compound  space group  case  method  remark  result
MoReS₃Se  Pmm2  Ga_Re center (next to 4 S and 2 Se), 1 in 4  r²SCAN+D3(BJ)  -  electronic density of states near the Fermi level (within about 0.4 eV) 0.394 states/eV per atom
TaIr₃  R3̄m  (0001) slab, 17.8 Å film  DFT (r2SCAN)  -  electronic density of states near the Fermi level (within about 0.2 eV) 0.529 states/eV per atom
Si₂GeSn  Ama2  V_Si⁰ center (next to 1 Ge and 3 Si), 32-atom cell, from the pure elements  DFT (r2SCAN)  doubtful: a label or description may not fit the structure that was computed  ΔEf -0.23 eV
Sr3Zn11  Immm  Ta substituting for Sr (17-fold site), 16.7% Ta  DFT-PBEsol  -  unit-cell parameter a 4.430 Å; b 8.668 Å; c lattice constant 13.24 Å; ⟨d⟩ from the doped site to its 17 NNs 3.122 Å; per-atom volume change ΔV/V0 -5.171 %
K₂PbW₂O₈  R3̄m  -  r²SCAN+rVV10  doubtful: it includes the strain energy of another functional's geometry  ΔHf -2.24 eV per atom
Hf3Ti2In  -  (010) film, about 13 Å thick ({110} on the underlying tetragonal axes)  optPBE-vdW  -  electronic density of states near the Fermi level (within about 0.2 eV) 1.573 states/eV per atom
InGa₃As₄  P3m1  V_In⁰ center, 32-atom cell, from the pure elements  DFT-PBEsol  doubtful  ΔEf 2.32 eV
La2Pt3InGa4  C222  Pb substituting for Ga (site 1 of 3), 1 in 12  rMS-RPBEl  doubtful: it includes the strain energy of another functional's geometry  substitution energy E_sub 1.25 eV